Crystal & Symmetry & Case & Method & Result \\
\hline
Mg2Pt5Sb & Pbam & - & GGA-PBEsol & density of electronic states g(E) within roughly 0.4 eV on either side of the Fermi level 0.364 states/eV per atom \\
monoclinic PdNiSi$_{2}$ & P2$_{1}$/m, #11 & - & r2SCAN meta-GGA & density of electronic states g(E) within roughly 0.4 eV on either side of the Fermi level 0.294 states/eV per atom; Hill-averaged shear modulus G$_{H}$ 77.59 GPa; Young's modulus E in the Hill approximation 202.5 GPa; Poisson's ratio ν$_{H}$ in the Hill approximation 0.305; polycrystalline longitudinal sound velocity 6.344 km s⁻¹; polycrystalline transverse sound velocity 3.362 km s⁻¹ \\
hexagonal Hf$_{2}$Fe$_{3}$Sn & P6$_{3}$/mmc, #194 & - & r2SCAN meta-GGA & a-axis length 5.109 Å; lattice constant c 8.474 Å \\
HfGa2 & Cmmm & (100) surface, 5.9 Å film & PET-OMat-S (machine-learned potential) & surface energy per unit area 1.43 J m-2 \\
HfZrSnSe6 & R3 & sheet, 2 layers & HSE06+D3 & calculated energy band gap 0.83 eV \\
HfMoCN & P31m & In substituting for Mo (3-fold site), 1 in 9 & r2SCAN meta-GGA & a-axis length 5.318 Å; lattice constant c 5.908 Å; average distance from the impurity site to the 3 nearest atoms 2.199 Å; per-atom volume change ΔV/V$_{0}$ 1.142 % \\
monoclinic La$_{3}$IrPt$_{2}$ (100) surface & C2/m, #12 & t$_{film}$ = 20.6 Å & r2SCAN meta-GGA & mean nearest-neighbor separation 2.882 Å; extent of the slab's atomic coordinates along the surface normal 19.05 Å; shortest interatomic distance 2.820 Å \\
hexagonal HfRh$_{6}$SiP$_{3}$ & P$\bar{6}$, #174 & V$_\text{P}^{×}$ defect, 33-site supercell, all Δμ = 0 relative to the elemental phases & GGA-PBEsol & E$_{form}$ 3.04 eV \\
tetragonal Ta$_{2}$Ge & I4/mcm, #140 & - & r2SCAN meta-GGA & density of electronic states g(E) within roughly 0.2 eV on either side of the Fermi level 0.559 states/eV per atom \\
monoclinic Ni$_{7}$PtAl$_{4}$ & Pm, #6 & - & PET-OMat-S (machine-learned potential) & ΔE$_{f}$ -0.56 eV atom⁻¹ \\
L10 NiPt & P4/mmm, #123 & Cd$_\text{Pt}$ defect, Cd doping level: 25% & vdW-DF-cx+SOC & maximum magnitude of the site-projected orbital moment 0.037 μB \\
triclinic TiRhPtPd & P$\bar{1}$, #2 & - & r2SCAN meta-GGA & Debye characteristic temperature from elastic data 404.4 K \\